Simulation summary

When AgCs3F4 (space group Immm, #71) is calculated with vdW-DF3-opt2, the calculated E_gap is 2.27 eV.